{"compound": "HfSn2Se4", "space_group": "Pbam", "system": "temperature: 900, bands: hse06, carriers: electrons, doping: 19", "method": "AMSET without the carriers' screening of phonons (r2SCAN's bands fitted to HSE06's, with spin-orbit coupling)", "S (AMSET, ne = 10¹⁹ cm⁻³, T = 900 K) [μV/K]": -525, "maximum n-type power factor at 900 K (AMSET) [μW/(cm K²)]": 15.8, "peak n-type thermoelectric power factor S²σ at 900 K along the most favorable axis, from AMSET [μW/(cm K²)]": 43.7, "best-to-worst-axis S²σ ratio at 900 K from AMSET, at the electron concentration that maximizes the best-axis S²σ": 24.3, "zT_max (n-type, 900 K, assumed κ_lat)": 0.98}
{"compound": "sulvanite-type Cu₃TaTe₄", "system": "temperature: 900, bands: hse06, carriers: electrons, doping: 19", "method": "AMSET without the carriers' screening of phonons (r2SCAN's bands fitted to HSE06's, with spin-orbit coupling)", "S (AMSET, ne = 10¹⁹ cm⁻³, T = 900 K) [μV/K]": -546, "maximum n-type power factor at 900 K (AMSET) [μW/(cm K²)]": 35.6, "peak n-type thermoelectric power factor S²σ at 900 K along the most favorable axis, from AMSET [μW/(cm K²)]": 35.6, "best-to-worst-axis S²σ ratio at 900 K from AMSET, at the electron concentration that maximizes the best-axis S²σ": 1.0, "zT_max (n-type, 900 K, assumed κ_lat)": 1.94}
{"compound": "B1 LaP", "system": "temperature: 900, bands: hse06, carriers: electrons, doping: 19", "method": "AMSET without the carriers' screening of phonons (r2SCAN's bands fitted to HSE06's, with spin-orbit coupling)", "S (AMSET, ne = 10¹⁹ cm⁻³, T = 900 K) [μV/K]": -101, "maximum n-type power factor at 900 K (AMSET) [μW/(cm K²)]": 31.8, "peak n-type thermoelectric power factor S²σ at 900 K along the most favorable axis, from AMSET [μW/(cm K²)]": 31.8, "best-to-worst-axis S²σ ratio at 900 K from AMSET, at the electron concentration that maximizes the best-axis S²σ": 1.0, "zT_max (n-type, 900 K, assumed κ_lat)": 0.64}
{"compound": "CdSb₂I₂", "space_group": "R-3m, rhombohedral", "system": "temperature: 900, bands: hse06, carriers: electrons, doping: 19", "method": "AMSET without the carriers' screening of phonons (r2SCAN's bands fitted to HSE06's, with spin-orbit coupling)", "S (AMSET, ne = 10¹⁹ cm⁻³, T = 900 K) [μV/K]": -453, "maximum n-type power factor at 900 K (AMSET) [μW/(cm K²)]": 13.1, "peak n-type thermoelectric power factor S²σ at 900 K along the most favorable axis, from AMSET [μW/(cm K²)]": 16.9, "best-to-worst-axis S²σ ratio at 900 K from AMSET, at the electron concentration that maximizes the best-axis S²σ": 3.1, "zT_max (n-type, 900 K, assumed κ_lat)": 0.78}
{"compound": "Ba₂SrC₄N₂", "space_group": "P2₁/c, monoclinic", "system": "temperature: 900, bands: hse06, carriers: electrons, doping: 19", "method": "AMSET without the carriers' screening of phonons (r2SCAN's bands fitted to HSE06's, with spin-orbit coupling)", "S (AMSET, ne = 10¹⁹ cm⁻³, T = 900 K) [μV/K]": -512, "maximum n-type power factor at 900 K (AMSET) [μW/(cm K²)]": 5.2, "peak n-type thermoelectric power factor S²σ at 900 K along the most favorable axis, from AMSET [μW/(cm K²)]": 7.2, "best-to-worst-axis S²σ ratio at 900 K from AMSET, at the electron concentration that maximizes the best-axis S²σ": 3.7, "zT_max (n-type, 900 K, assumed κ_lat)": 0.39}
{"compound": "InO", "space_group": "I4/mmm, tetragonal", "system": "temperature: 900, bands: hse06, carriers: electrons, doping: 19", "method": "AMSET without the carriers' screening of phonons (r2SCAN's bands fitted to HSE06's, with spin-orbit coupling)", "S (AMSET, ne = 10¹⁹ cm⁻³, T = 900 K) [μV/K]": -224, "maximum n-type power factor at 900 K (AMSET) [μW/(cm K²)]": 4.2, "peak n-type thermoelectric power factor S²σ at 900 K along the most favorable axis, from AMSET [μW/(cm K²)]": 6.5, "best-to-worst-axis S²σ ratio at 900 K from AMSET, at the electron concentration that maximizes the best-axis S²σ": 2.2, "zT_max (n-type, 900 K, assumed κ_lat)": 0.29}